hybrid DFT (HSE06) predicts that a (100)-oriented RbSrSb surface in P4/nmm (thickness t = 11.2 Å) has an electron affinity (EA) of 1.96 eV.
DFT (r2SCAN) gives a neutral Te vacancy (site 2 of 2) in a sheet of ordered InTe0.25Se0.375S0.375 (32-atom simulation cell, with respect to the elemental phases) a formation energy of 1.76 eV.
CHGNet 0.3.0 (machine-learned potential) gives a (10-11)-oriented hcp nickel surface (thickness t = 9.4 Å) a γ_surf of 1.87 J m⁻². Experiment gives Ni (fcc, Fm-3m) a mean surface energy of 2.27 J/m² (value for 0 K).
DFT-LDA gives a neutral N vacancy in PbC2N2S2 in C2/c (supercell of 28 atoms) (remark: doubtful) a calculated widest DOS gap near the Fermi level EF of 1.201 eV.
optB88-vdW gives an Al atom occupying a Li lattice site (site 1 of 3) in Li7TaO6 in R3 (on 1 of 14 sublattice sites) (remark: doubtful: it includes the strain energy of another functional's geometry) a substitutional energy of 3.52 eV.
OFR2 predicts that MoIr5RhGa in Pmmm has a DOS near EF (about ±0.4 eV) of 0.633 states/eV per atom and a formation energy referenced to the P4/mmm phases of MoRh6Ga and MoIr6Ga of -7.186 meV atom⁻¹.
WC gives a neutral Ba vacancy (site 2 of 2) in Ba3Ti2PbO9 in Amm2 (supercell of 30 atoms) a calculated widest DOS gap near the Fermi level EF of 0.412 eV and a calculated ε(lowest unoccupied) − ε(highest occupied) of 0.000 eV.
DFT-LDA gives a S atom occupying a Se lattice site in ordered Ga1.5Al0.5Se0.5Te2.5 in Cm (on 1 of 5 sublattice sites) (remark: doubtful: it includes the strain energy of another functional's geometry) a substitutional energy of -0.33 eV.
DFT (r2SCAN) gives a neutral H interstitial in Zr2Cu2Ga3 in P21/m (28-atom cell) (remark: doubtful: the average over energy may be far from the value at the Fermi level itself, and can even change the other way) a DOS near EF (about ±0.4 eV) of 0.292 states/eV per atom.
WC predicts that a neutral interstitial N atom in VHf2TaC4 in R-3m (supercell of 32 atoms) has a DOS near EF (about ±0.4 eV) of 0.325 states/eV per atom.
PET-OMat-S (machine-learned potential) gives InAlGa2P3As in Pm a B0 of 68 GPa.
HISS predicts that a (11-20)-oriented ordered Cs0.5K0.5CdSb surface in P-3m1 (thickness t = 9.6 Å) has a calculated minimum direct band gap of 1.576 eV.